Simulation summary

Task: estimate the r²SCAN on r²SCAN+rVV10 geometries result for a surface O atom (bonded to H and 2 Hf; 0.1 Å above the adsorbate-free surface's top heavy atom) beside reacted SiMe3(OH) (split into C3H9OSi (on Hf) and H (on O)) on bare, unpassivated (-111) surface of the monoclinic polymorph of HfO2 (surface concentration Γ = 0.76 nm⁻²) (remark: other products may be lower).
Answer: Bader charge on O in the ground state -1.28 e and Bader atomic charge q(O) in the core-hole final state, hole charge counted -0.83 e

Q: What does r²SCAN with half a core hole give for an O atom (neighbours Zn at 1.92 Å (which has 4 O), Zn at 1.97 Å (4 O), Zn at 1.98 Å (5 O), Zn at 2.25 Å (5 O)) in amorphous gallium-zinc oxide (1:5 Ga:Zn) (quenched configuration 7, free of defects, after an energy-lowering rearrangement, broadening width 1 eV, measured ZnO peak used as the energy calibration standard) (remark: such values missed their lab check; a learned potential made the glass)?
A: The rising-edge energy at 0.25 Mb in the O K-edge absorption spectrum is 531.73 eV, the centre of gravity of the oxygen K-edge X-ray absorption spectrum over 528–548 eV is 538.96 eV, the energy position of peak 1 of 3 in the O K-edge X-ray absorption near-edge structure is 534.5 eV, the O K-edge absorption peak energy (2nd of 3 peaks) is 541.9 eV and the hν at O K-edge XAS peak 3 of 3 is 545.0 eV.

Task: estimate the HISS result for an O vacancy near the interface of monoclinic ZrO2(001) on amorphous SiO2 (m-ZrO2, 1.8 Å from interface 2, 3×Zr coordination) (remark: one site in one model; shallow levels aren't counted).
Answer: favoured charge state with the Fermi level at the valence band edge of monoclinic ZrO2 2 e and stable charge state at EF = E_CBM of monoclinic ZrO2 -1 e

Task: estimate the PBEsol (partly with r²SCAN force constants) + T-matrix and Boltzmann transport result for copper at the silicon position in 4H-CSi (4H, hex. Si site, net charge -2, 1 unpaired spin, excl. free-carrier scattering, orientation avg.) (remark: the same calculation in r2SCAN missed its lab check on dopants that give free carriers; the defect's scattering is probably a little low; leaves out scattering by the defect's spin or reorientation; rough, as its electronic state depends on the k-points; sensitive to a small gap between the defect's levels).
Answer: defect density threshold for 10% suppression of κph at T = 300 K 1.2e+18 per cm³ and defect density threshold for 50% suppression of κph at T = 300 K 3.1e+19 per cm³

Task: estimate the r²SCAN+rVV10 result for the etch step (*N)SiF3 + HF(g) → *NH + SiF4(g) (HF breaking the last Si-N back bond; once the site has reacted with 2 HF) on a-Si3N4 (NH2 areal density = 4.3 nm⁻², NH areal density = 4.3 nm⁻²) (Si site, reactant r(Si-F) = 1.58, 1.58, 1.58 Å and r(Si-N) = 1.67 Å, rupture of the 1.67 Å bond, A_cell = 1.16 nm²) (remark: one patch of a glass that a learned potential made; one site of one small amorphous model; the surface is metastable, as it has a lower form).
Answer: vacuum-referenced highest occupied eigenvalue of the slab prior to the step -5.13 eV and position of the slab's lowest empty level prior to reaction, with the vacuum level set to zero -1.17 eV

Task: estimate the optB88-vdW on rev-vdW-DF2 geometries result for an ordered monolayer of the amine C4H11N (R-NH2 → RNH2*, R = butyl) on ZrO2(001) (monoclinic, clean surface) (remark: this kind of calculation missed its lab check; at one density or more, includes a rearrangement of the surface).
Answer: grafting density σ with the lower energy per molecule (tested at 2.48 and 3.73) 2.48 molecules/nm²

Task: estimate the DFT-HSE06 result for an oxygen vacancy with 2 nearby Hf replaced by 2 La, near the interface of monoclinic HfO2(001) with amorphous SiO2 (0.2 Å from interface 1, on the monoclinic HfO2 side) (remark: one site in one model; a metastable level; this method missed its lab check).
Answer: (-1/-2) charge transition level above the VBM of monoclinic HfO2 3.35 eV

Task: estimate the ωB97M-V/SMD//B3LYP-D4 result for aqueous-phase scission of the tin–oxygen bond in Sn(OH)3-OSn(OH)3 (a molecular model for SnO2) by H3PO4 (1 M etchant, 2 more waters treated explicitly, bond from the metal to the incoming group forms first) (remark: this method missed its lab check; rough, as its top isn't a saddle; the metal has fewer neighbors than in many solids, so may react far more easily than its film; the metal may hold too few waters; ωB97M-V's barriers on metals are below measured ones; forms with a further bridge, which can be much lower, were left out).
Answer: gas-phase electronic component of the free-energy barrier at 25 °C 104.9 kJ mol⁻¹, implicit-solvent correction to the activation free energy at 25 °C -47.1 kJ mol⁻¹, zero-point energy contribution to the Gibbs free energy of activation at 25 °C -3.7 kJ mol⁻¹, thermal enthalpy component of the free energy barrier at 25 °C 0.7 kJ mol⁻¹ and −TΔ‡S (25 °C) -2.8 kJ mol⁻¹

Task: estimate the r²SCAN with semicore states result for an O atom (bonded to 4 In at 2.12 to 2.31 Å) in amorphous In-Zn oxide (In:Zn = 5:1) (defect-free, quenched sample 7) (remark: such values missed their lab check; a learned potential made the glass).
Answer: C_Q (e²qQ/h) of ¹⁷O 2.84 MHz

Task: estimate the HSE06 on r²SCAN geometries result for an O atom (bonded to 2 In and 1 Zn; 2.99 Å from the defect) at an O vacancy holding two H (charge +2; as one H on metal and a hydroxyl; the missing O was bonded to 3 In and 1 Zn; nearest metals In at 2.1 Å, In at 2.2 Å, Zn at 2.7 Å, In at 2.7 Å and Zn at 2.9 Å) in a-InGaZnO (In:Ga:Zn = 3:1:1) (remark: such values missed their lab check; a learned potential made the glass).
Answer: C_Q (e²qQ/h) of ¹⁷O 4.42 MHz

Task: estimate the ωB97M-V/SMD//B3LYP-D4 with 12 explicit outer waters result for the aqueous [Hg(C2H3O2)(OH)(H2O)2] complex (seesaw, singlet, ligand bound by 1 carboxyl O; ligand, in any protonation state: acetate).
Answer: net intrinsic atomic orbital charge of the outer-sphere water molecules -0.04 e

Q: What does HSE06 on r²SCAN geometries give for an O atom (of a hydroxyl; neighbours Ga at 1.89 Å (which has 4 O), Ga at 2.15 Å (5 O); H at 0.999 Å; 1.0 Å from the defect) at interstitial H (charge +1; as a hydroxyl; nearest metals Ga at 2.4 Å, Zn at 2.6 Å, Zn at 2.6 Å, Ga at 2.6 Å and Zn at 2.7 Å) in amorphous Ga-Zn oxide (Ga:Zn = 1:1) (remark: such values missed their lab check; a learned potential made the glass)?
A: The C_Q (e²qQ/h) of ¹⁷O is 6.71 MHz and the electric-field-gradient (EFG) asymmetry η is 0.24.